{"formula": "Ba1 Fe1 La1 O6 Sr1", "sg": "F-43m", "xc": "B1WC", "remark": "not the ground state; doubtful: it includes the strain energy of another functional's geometry", "ΔE_mix vs. Fm-3m Ba2LaFeO6 and Fm-3m Sr2LaFeO6 [meV per atom]": 1.827}